{"formula": "Sc,H-codoped t-HfO2 (P42/nmc) with 3.12% Sc on the cation sublattice and 1.56% H on the anion sublattice", "case": "stress-free, one quasi-random Hf31ScO63H cell", "xc": "r2SCAN meta-GGA", "remark": "not checked against measurements", "pseudocubic short-axis length [angstrom]": 5.057, "intermediate edge length of the pseudocubic cell [angstrom]": 5.057, "longest cell edge in the pseudocubic setting [angstrom]": 5.197}
{"formula": "t-phase (P42/nmc) HfO2 with Al and Ti dopants on 6.25% and 3.12% of the cation sites and compensating vacancies on 1.56% of the O sublattice", "case": "stress-free, one quasi-random Hf29Al2TiO63 cell", "xc": "r²SCAN+rVV10", "remark": "not checked against measurements; the tetragonal cell is distorted, and is tetragonal only on average", "pseudocubic short-axis length [angstrom]": 5.034, "intermediate edge length of the pseudocubic cell [angstrom]": 5.045, "longest cell edge in the pseudocubic setting [angstrom]": 5.171}
{"formula": "non-polar orthorhombic (Pbcn) Hf0.5Zr0.5O2 with Ti on 6.25% of the cation sites", "case": "clamped to the polar phase's (001) plane at -2% biaxial strain, in its own lowest orientation, one quasi-random Hf15Zr15Ti2O64 cell", "xc": "DFT (PBEsol)", "remark": "not checked against measurements", "pseudocubic short-axis length [angstrom]": 4.914, "intermediate edge length of the pseudocubic cell [angstrom]": 5.129, "longest cell edge in the pseudocubic setting [angstrom]": 5.696}
{"formula": "Mg-doped orthorhombic Pbcn Hf0.5Zr0.5O2 with 3.12% of cation sites doped and charge-compensating O vacancies on 1.56% of O sites", "case": "stress-free, one quasi-random Zr16Hf15MgO63 cell", "xc": "r²SCAN+rVV10", "remark": "not checked against measurements", "pseudocubic short-axis length [angstrom]": 4.979, "intermediate edge length of the pseudocubic cell [angstrom]": 5.188, "longest cell edge in the pseudocubic setting [angstrom]": 5.630}
{"formula": "Ba-doped, O-deficient tetragonal Hf0.5Zr0.5O2 (P42/nmc) with Ba on 3.12% of cation sites and compensating vacancies on 1.56% of O sites", "case": "clamped to the polar phase's (111) plane at +2% biaxial strain, in its own lowest orientation, one quasi-random Zr16Hf15BaO63 cell", "xc": "DFT-LDA", "remark": "not checked against measurements; the tetragonal cell is distorted, and is tetragonal only on average", "pseudocubic short-axis length [angstrom]": 5.091, "intermediate edge length of the pseudocubic cell [angstrom]": 5.104, "longest cell edge in the pseudocubic setting [angstrom]": 5.126}
{"formula": "antipolar orthorhombic (Pbca) ZrO2 with Ge on 12.5% of the cation sites, with the dopants filling adjacent cation planes in turn, normal to the polar phase's a axis", "case": "stress-free, Zr28Ge4O64 cell", "xc": "r²SCAN+rVV10", "remark": "not checked against measurements", "pseudocubic short-axis length [angstrom]": 5.037, "intermediate edge length of the pseudocubic cell [angstrom]": 5.076, "longest cell edge in the pseudocubic setting [angstrom]": 5.198}
{"formula": "monoclinic Hf0.5Zr0.5O2, space group P21/c, doped with strontium (6.25% of cation sites) and containing 3.12% compensating oxygen vacancies", "case": "clamped to the polar phase's (111) plane at +2% biaxial strain, in its own lowest orientation, one quasi-random Hf15Zr15Sr2O62 cell", "xc": "r2SCAN meta-GGA", "remark": "not checked against measurements", "pseudocubic short-axis length [angstrom]": 4.994, "intermediate edge length of the pseudocubic cell [angstrom]": 5.174, "longest cell edge in the pseudocubic setting [angstrom]": 5.346}
{"formula": "Y-doped, O-deficient tetragonal ZrO2 (P42/nmc) with Y on 6.25% of cation sites and compensating vacancies on 1.56% of O sites", "case": "stress-free, one quasi-random Zr30Y2O63 cell", "xc": "r2SCAN meta-GGA", "pseudocubic short-axis length [angstrom]": 5.108, "intermediate edge length of the pseudocubic cell [angstrom]": 5.114, "longest cell edge in the pseudocubic setting [angstrom]": 5.206}
{"formula": "Ga-doped antipolar orthorhombic Pbca Hf0.5Zr0.5O2 with 6.25% Ga on the cation sites and 1.56% charge-compensating O vacancies on the O sites", "case": "clamped to the polar phase's (001) plane at 0% biaxial strain, in its own lowest orientation, one quasi-random Hf15Zr15Ga2O63 cell", "xc": "r²SCAN+rVV10", "remark": "not checked against measurements", "pseudocubic short-axis length [angstrom]": 5.006, "intermediate edge length of the pseudocubic cell [angstrom]": 5.027, "longest cell edge in the pseudocubic setting [angstrom]": 5.243}
{"formula": "P21/c monoclinic phase of HfO2 with La dopants on 3.12% of cation sites and Nb co-dopants on 3.12%", "case": "stress-free, one quasi-random Hf30LaNbO64 cell", "xc": "DFT (PBEsol)", "remark": "not checked against measurements", "pseudocubic short-axis length [angstrom]": 5.113, "intermediate edge length of the pseudocubic cell [angstrom]": 5.192, "longest cell edge in the pseudocubic setting [angstrom]": 5.278}
{"formula": "centrosymmetric orthorhombic (Pbcn) Hf0.5Zr0.5O2 with Te dopants on 3.12% of the metal sites", "case": "stress-free, one quasi-random Zr16Hf15TeO64 cell", "xc": "DFT (PBEsol)", "remark": "not checked against measurements", "pseudocubic short-axis length [angstrom]": 4.955, "intermediate edge length of the pseudocubic cell [angstrom]": 5.208, "longest cell edge in the pseudocubic setting [angstrom]": 5.700}
{"formula": "Hf0.5Zr0.5O2, tetragonal, S.G. P42/nmc", "case": "clamped to the polar phase's (011) plane at +1% biaxial strain, in its own lowest orientation, one quasi-random Hf16Zr16O64 cell", "xc": "DFT-LDA", "remark": "not checked against measurements", "pseudocubic short-axis length [angstrom]": 5.012, "intermediate edge length of the pseudocubic cell [angstrom]": 5.012, "longest cell edge in the pseudocubic setting [angstrom]": 5.250}
{"formula": "non-polar orthorhombic (Pbcn) HfO2 with Al on 12.5% of the cation sites and compensating vacancies on 3.12% of the O sites, with the dopants filling adjacent cation planes in turn, normal to the polar phase's c axis", "case": "stress-free, Hf28Al4O62 cell", "xc": "r2SCAN meta-GGA", "remark": "not checked against measurements", "pseudocubic short-axis length [angstrom]": 4.885, "intermediate edge length of the pseudocubic cell [angstrom]": 5.142, "longest cell edge in the pseudocubic setting [angstrom]": 5.661}
{"formula": "Ti-doped tetragonal Hf0.5Zr0.5O2 (P42/nmc) with 18.8% of the cation sites substituted", "case": "stress-free, one quasi-random Hf13Zr13Ti6O64 cell", "xc": "DFT-LDA", "remark": "not checked against measurements; the tetragonal cell is distorted, and is tetragonal only on average", "pseudocubic short-axis length [angstrom]": 4.983, "intermediate edge length of the pseudocubic cell [angstrom]": 4.989, "longest cell edge in the pseudocubic setting [angstrom]": 5.149}
{"formula": "Si-doped tetragonal Hf0.5Zr0.5O2 (P42/nmc) with 6.25% of the cation sites substituted", "case": "stress-free, one quasi-random Hf15Zr15Si2O64 cell", "xc": "DFT (PBEsol)", "remark": "not checked against measurements; the tetragonal cell is distorted, and is tetragonal only on average", "pseudocubic short-axis length [angstrom]": 5.035, "intermediate edge length of the pseudocubic cell [angstrom]": 5.054, "longest cell edge in the pseudocubic setting [angstrom]": 5.186}
{"formula": "tetragonal (P42/nmc) Hf0.5Zr0.5O2 with La on 6.25% of the cation sites, compensating vacancies on 1.56% of the O sites and uncompensated vacancies on 1.56% of the O sites", "case": "stress-free, one quasi-random Hf15Zr15La2O62 cell", "xc": "DFT-LDA", "remark": "not checked against measurements; the tetragonal cell is distorted, and is tetragonal only on average", "pseudocubic short-axis length [angstrom]": 5.057, "intermediate edge length of the pseudocubic cell [angstrom]": 5.062, "longest cell edge in the pseudocubic setting [angstrom]": 5.122}
{"formula": "Ge-doped tetragonal Hf0.5Zr0.5O2 (P42/nmc) with 6.25% of the cation sites substituted", "case": "clamped to the polar phase's (001) plane at -3% biaxial strain, in its own lowest orientation, one quasi-random Hf15Zr15Ge2O64 cell", "xc": "r2SCAN meta-GGA", "remark": "not checked against measurements; the tetragonal cell is distorted, and is tetragonal only on average", "pseudocubic short-axis length [angstrom]": 4.878, "intermediate edge length of the pseudocubic cell [angstrom]": 5.143, "longest cell edge in the pseudocubic setting [angstrom]": 5.307}
{"formula": "ZrO2, tetragonal, S.G. P42/nmc", "case": "clamped to the polar phase's (001) plane at +1% biaxial strain, in its own lowest orientation", "xc": "DFT-LDA", "remark": "not checked against measurements", "pseudocubic short-axis length [angstrom]": 5.001, "intermediate edge length of the pseudocubic cell [angstrom]": 5.066, "longest cell edge in the pseudocubic setting [angstrom]": 5.266}
{"formula": "monoclinic (P21/c) ZrO2 with Sn on 25% of the cation sites", "case": "stress-free, one quasi-random Zr24Sn8O64 cell", "xc": "r²SCAN+rVV10", "remark": "not checked against measurements", "pseudocubic short-axis length [angstrom]": 5.117, "intermediate edge length of the pseudocubic cell [angstrom]": 5.147, "longest cell edge in the pseudocubic setting [angstrom]": 5.402}
{"formula": "monoclinic Hf0.5Zr0.5O2, space group P21/c, doped with strontium (3.12% of cation sites) and containing 1.56% compensating oxygen vacancies", "case": "clamped to the polar phase's (001) plane at -1% biaxial strain, in its own lowest orientation, one quasi-random Zr16Hf15SrO63 cell", "xc": "r²SCAN+rVV10", "remark": "not checked against measurements", "pseudocubic short-axis length [angstrom]": 4.996, "intermediate edge length of the pseudocubic cell [angstrom]": 5.209, "longest cell edge in the pseudocubic setting [angstrom]": 5.317}
{"formula": "Al,F-codoped t-HfO2 (P42/nmc) with 12.5% Al on the cation sublattice and 6.25% F on the anion sublattice", "case": "stress-free, one quasi-random Hf28Al4O60F4 cell", "xc": "DFT-LDA", "remark": "not checked against measurements; the tetragonal cell is distorted, and is tetragonal only on average", "pseudocubic short-axis length [angstrom]": 4.964, "intermediate edge length of the pseudocubic cell [angstrom]": 4.996, "longest cell edge in the pseudocubic setting [angstrom]": 5.119}
{"formula": "HfO2 in the tetragonal P42/nmc phase with 3.12% yttrium and 3.12% tantalum substitution on the cation sublattice", "case": "stress-free, one quasi-random Hf30YTaO64 cell", "xc": "DFT (PBEsol)", "remark": "not checked against measurements", "pseudocubic short-axis length [angstrom]": 5.051, "intermediate edge length of the pseudocubic cell [angstrom]": 5.056, "longest cell edge in the pseudocubic setting [angstrom]": 5.175}
{"formula": "non-polar orthorhombic (Pbcn) HfO2 with Al on 6.25% of the cation sites and compensating vacancies on 1.56% of the O sites, with the dopants filling adjacent cation planes in turn, normal to the polar phase's c axis", "case": "stress-free, Hf30Al2O63 cell", "xc": "r2SCAN meta-GGA", "remark": "not checked against measurements", "pseudocubic short-axis length [angstrom]": 4.883, "intermediate edge length of the pseudocubic cell [angstrom]": 5.195, "longest cell edge in the pseudocubic setting [angstrom]": 5.713}
{"formula": "Si-doped tetragonal ZrO2 (P42/nmc) with 6.25% of the cation sites substituted", "case": "clamped to the polar phase's (001) plane at -3% biaxial strain, in its own lowest orientation, one quasi-random Zr30Si2O64 cell", "xc": "DFT-LDA", "remark": "not checked against measurements; the tetragonal cell is distorted, and is tetragonal only on average", "pseudocubic short-axis length [angstrom]": 4.854, "intermediate edge length of the pseudocubic cell [angstrom]": 5.080, "longest cell edge in the pseudocubic setting [angstrom]": 5.197}
{"formula": "monoclinic ZrO2, space group P21/c, doped with iron (12.5% of cation sites) and containing 3.12% compensating oxygen vacancies", "case": "stress-free, one quasi-random Zr28Fe4O62 cell", "xc": "DFT (PBEsol)", "remark": "not checked against measurements", "pseudocubic short-axis length [angstrom]": 5.095, "intermediate edge length of the pseudocubic cell [angstrom]": 5.192, "longest cell edge in the pseudocubic setting [angstrom]": 5.267}
{"formula": "Hf0.5Zr0.5O2 in the monoclinic P21/c phase with cation-site fractions of 3.12% Y and 3.12% Ga and a compensating O-site vacancy fraction of 1.56%", "case": "stress-free, one quasi-random Hf15Zr15YGaO63 cell", "xc": "r2SCAN meta-GGA", "remark": "not checked against measurements", "pseudocubic short-axis length [angstrom]": 5.143, "intermediate edge length of the pseudocubic cell [angstrom]": 5.197, "longest cell edge in the pseudocubic setting [angstrom]": 5.322}
{"formula": "monoclinic Hf0.5Zr0.5O2, space group P21/c, doped with aluminum (6.25% of cation sites) and containing 1.56% compensating oxygen vacancies", "case": "clamped to the polar phase's (001) plane at -2% biaxial strain, in its own lowest orientation, one quasi-random Hf15Zr15Al2O63 cell", "xc": "DFT-LDA", "remark": "not checked against measurements", "pseudocubic short-axis length [angstrom]": 4.878, "intermediate edge length of the pseudocubic cell [angstrom]": 5.075, "longest cell edge in the pseudocubic setting [angstrom]": 5.295}
{"formula": "antipolar o-HfO2 (Pbca) with Si substituted at 6.25% of the cation sites", "case": "clamped to the polar phase's (111) plane at +1% biaxial strain, in its own lowest orientation, one quasi-random Hf30Si2O64 cell", "xc": "r²SCAN+rVV10", "remark": "not checked against measurements", "pseudocubic short-axis length [angstrom]": 5.015, "intermediate edge length of the pseudocubic cell [angstrom]": 5.056, "longest cell edge in the pseudocubic setting [angstrom]": 5.216}
{"formula": "tetragonal (P42/nmc) ZrO2 with Sc on 12.5% of the cation sites and Nb on 12.5% of the cation sites", "case": "stress-free, one quasi-random Zr24Sc4Nb4O64 cell", "xc": "r2SCAN meta-GGA", "remark": "not checked against measurements", "pseudocubic short-axis length [angstrom]": 5.073, "intermediate edge length of the pseudocubic cell [angstrom]": 5.083, "longest cell edge in the pseudocubic setting [angstrom]": 5.222}
{"formula": "Ga/Nb co-doped orthorhombic Pbcn Hf0.5Zr0.5O2 with 12.5% Ga and 12.5% Nb on the cation sites", "case": "stress-free, one quasi-random Hf12Zr12Ga4Nb4O64 cell", "xc": "DFT (PBEsol)", "remark": "not checked against measurements", "pseudocubic short-axis length [angstrom]": 4.887, "intermediate edge length of the pseudocubic cell [angstrom]": 5.127, "longest cell edge in the pseudocubic setting [angstrom]": 5.653}
{"formula": "Be-doped, O-deficient tetragonal ZrO2 (P42/nmc) with Be on 6.25% of cation sites and compensating vacancies on 3.12% of O sites", "case": "stress-free, one quasi-random Zr30Be2O62 cell", "xc": "DFT (PBEsol)", "remark": "not checked against measurements", "pseudocubic short-axis length [angstrom]": 5.060, "intermediate edge length of the pseudocubic cell [angstrom]": 5.064, "longest cell edge in the pseudocubic setting [angstrom]": 5.146}
{"formula": "antipolar orthorhombic (Pbca) ZrO2 with Al on 3.12% of the cation sites, Ga on 3.12% of the cation sites and compensating vacancies on 1.56% of the O sites", "case": "stress-free, one quasi-random Zr30AlGaO63 cell", "xc": "DFT (PBEsol)", "remark": "not checked against measurements", "pseudocubic short-axis length [angstrom]": 5.010, "intermediate edge length of the pseudocubic cell [angstrom]": 5.067, "longest cell edge in the pseudocubic setting [angstrom]": 5.224}